the aqueous equilibrium [Cu(C3H2O4)(H2O)2]⁻ ⇌ [Cu(C3H2O4)(OH)]²⁻ + H2O + H⁺, ligand, in any protonation state: malonate / ωB97M-V/C-PCM//B3LYP-D4 with no outer waters and a literature proton hydration energy (remark: the same calculation in ωB97M-V/SMD missed its lab check) / dissociation constant (pKa, 25 °C) 11.3
Y3Al5O12 garnet, yttrium-site boron / r²SCAN with HSE06 band edges + a polaron self-interaction correction (remark: such peaks were too low in GaN) / PL band maximum ħω_max for radiative capture of a CBM electron in charge state +1 3.35 eV